Computed values

- Ca2Ga3Sn (Cm): DFT-r2SCAN absorptive part of the interband relative permittivity at 3 eV 18, absorptive part of the interband relative permittivity at 5 eV 4.7